Crystal, Symmetry, Method, Volumetric mass density [g/cm³], Decomposition energy (negative if stable) [meV/atom], Atomization energy per atom [eV per atom]
Ac2GaN3, Pnma, r2SCAN+rVV10, 9.37, 42, 5.36